[TiO(SO4)(H2O)4](aq), octahedral, singlet, ligand bound by 1 sulfuryl O; ligand, in any protonation state: sulfate by B3LYP-D4/C-PCM with 12 explicit outer waters => mean bond length from Ti to the ligand's sulfuryl O 1.989 Å, mean Ti=O distance 1.637 Å, mean titanium–oxygen distance for inner-sphere water ligands 2.206 Å, number of solute–outer water hydrogen bonds with the solute as donor 5, count of accepted hydrogen bonds from outer-sphere water 6